Calculated properties

At the MACE-MPA-0 (machine-learned potential) level, Rb₂BaPtO₄ (I4̄m2, no. 119) shows a formation energy of -1.53 eV/atom.